Simulation summary

r2SCAN on HSE06 geometries predicts that Al on Si's site next to Al on Si's site in Si2N2O (space group Cmc21) (charge +1, spin 3/2, about C1 symmetry, nucleus: N with 2 Si at 1.77 to 1.78 Å and 1 Al at 1.89 Å, 2.91 Å from the atom with the most spin) has a ¹⁴N NQCC of 3.53 MHz and a Voronoi atomic spin population ρ of 0.626 electrons. r2SCAN on HSE06 geometries gives a nitrogen-site vacancy next to sulfur at the nitrogen position in w-AlN (charge -1, spin 1/2, about C1 symmetry, nucleus: N with 4 Al at 1.84 to 1.93 Å, 4.37 Å from the atom with the most spin) a ¹⁴N NQCC of -0.43 MHz and a Voronoi atomic spin population ρ of 0.039 electrons. r2SCAN on HSE06 geometries predicts that S on N's site next to a vacancy of N in BN (space group F-43m) (charge +1, spin 1/2, about Cs symmetry, nucleus: N with 4 B at 1.54 to 1.56 Å, 3.15 Å from the atom with the most spin, mean of 2 alike) (remark: a lower, rearranged state exists) has a ¹⁴N NQCC of -0.22 MHz and a Voronoi atomic spin population ρ of 0.021 electrons.